Simulation summary

We ran r²SCAN on cubic K (Im-3m, No. 229) and found that its vibrational free energy at 50 K is 5 meV/atom, its vibrational free energy at 100 K is -9 meV/atom, its vibrational free energy at 200 K is -55 meV/atom, its vibrational free energy at 298 K is -113 meV/atom, its vibrational free energy at 600 K is -337 meV/atom and its vibrational free energy at 1000 K is -694 meV/atom. We ran r²SCAN on cubic BaTaF7 (Pa-3, No. 205) (at 300 K) and found that its 3rd-order/2nd-order force ratio in percent for thermal displacements with classical statistics is 16, its percent of heat-carrying phonon scattering due to four-phonon processes is 17 and its percentage of lattice thermal conductivity from wave-like tunnelling is 43. We ran r²SCAN on tetragonal BaSr2Hf2O7 (I4/mmm, No. 139) and found that its cell volume per atom is 15 Å³ per atom. When triclinic CoV2O6 is calculated with r²SCAN+U, the phonon cutoff frequency is 1014 cm⁻¹, the highest Γ-point LO phonon wavenumber is 1013 cm⁻¹, the DOS-weighted average phonon frequency ωav is 405 cm⁻¹, the Debye temperature from the mean lattice vibrational frequency is 778 K, the largest phonon band gap is 43 cm⁻¹ and the zero-point vibrational energy is 75.4 meV/atom. When orthorhombic BaHfF6 (Cmme, No. 67) is calculated with r²SCAN, the main Raman peak position is 565 cm⁻¹, the Raman peak area percent (strongest line) is 36, the Raman efficiency of the strongest peak is 19 ×10⁻⁹ per cm per sr, the total Raman efficiency S_tot is 53 ×10⁻⁹ per cm per sr and the average electronic dielectric constant is 2.41. We ran r²SCAN+SOC on trigonal CaCd2Sb2 (P-3m1, No. 164) (remark: The undoped crystal's own electrons and holes change the coefficient by 10 μV/K or more up to 10¹⁸ per cm³ at 600 K and up to 10¹⁹ at 900 K, and the second set's often at heavier doping and lower temperature too. Those values, of which some even have their sign reversed, hang on the gap, and on giving electrons and holes the same relaxation time. r2SCAN usually makes a gap too narrow. HSE06 gives these bands a gap of 0.56 eV) and found that its ratio of a-axis electrical conductivity to relaxation time at 300 K without doping is 0.0016 ×10¹⁸ per Ω m s, its ratio of a-axis electrical conductivity to relaxation time at 600 K without doping is 0.15 ×10¹⁸ per Ω m s, its ratio of a-axis electrical conductivity to relaxation time at 900 K without doping is 0.99 ×10¹⁸ per Ω m s, its intrinsic c-axis conductivity normalised by the relaxation time τ at 300 K is 0.00032 ×10¹⁸ per Ω m s, its intrinsic c-axis conductivity normalised by the relaxation time τ at 600 K is 0.050 ×10¹⁸ per Ω m s and its intrinsic c-axis conductivity normalised by the relaxation time τ at 900 K is 0.41 ×10¹⁸ per Ω m s. We ran r²SCAN+rVV10 on monoclinic BaSr2CaS4 (P2/m, No. 10) (remark: without LO-TO splitting) and found that its highest phonon wavenumber at q = 0 (without LO–TO splitting) is 270 cm⁻¹. When tetragonal Al2BiSb (I-42d, No. 122) is calculated with r²SCAN+rVV10 and r²SCAN, the average longitudinal optical (LO) phonon energy is 36 meV.